BEEF-vdW on rescaled rev-vdW-DF2 geometries gives the inward N diffusion step at the NiSi(010) surface terminated by Ni and Si (b < a < c setting, least strongly bound atom of a 10.4 nm⁻² N adlayer (6/cell), the rest staying adsorbed, lowest-energy site ≤ 2.15 Å deep → lowest-energy site 2.15–4.3 Å deep) (remark: not checked against measurements; a host atom moved far off its site; metastable, as a structure with a displaced host atom lies lower; a whole plane shifted sideways, so it may depend on the slab's size; not the effective barrier, as the route passes a lower minimum that would trap the atom) a transition-state energy relative to the initial state, excluding zero-point energy of 1.65 eV.
RPBE on rescaled rev-vdW-DF2 geometries gives N in-diffusion at Si-terminated tetragonal MoSi₂(112) (adsorbed nitrogen at 4.8 atoms per nm² (4 per cell), only the most loosely bound atom below the surface, moving from its most favorable site at most 2.15 Å deep to the most favorable one between 2.15 and 4.3 Å deep) (remark: not checked against measurements; not the effective barrier, as the route passes a lower minimum that would trap the atom) a transition-state energy relative to the initial state, excluding zero-point energy of 1.66 eV.
rev-vdW-DF2 gives outward diffusion of P at the Si-terminated tetragonal WSi2(112) surface (1.2 P atoms/nm², from its most stable site up to 2.15 Å deep to that on the surface) (remark: not checked against measurements; a host atom moved far off its site; metastable, as a structure with a displaced host atom lies over 1 eV lower; the saddle leads to a state with a displaced host atom; not the effective barrier, as the route passes a lower minimum that would trap the atom) a transition-state energy relative to the initial state, excluding zero-point energy of 0.11 eV.
rev-vdW-DF2 predicts that inward diffusion of H at the stepped Ir(211) surface (the most weakly bound atom of an adsorbed layer of 15.1 H atoms/nm² (11 per cell), with the others left on the surface, from its most stable site up to 2.15 Å deep to that 2.15 to 4.3 Å deep) (remark: not checked against measurements; not the effective barrier, as the route passes a lower minimum that would trap the atom) has a transition-state energy relative to the initial state, excluding zero-point energy of 0.37 eV.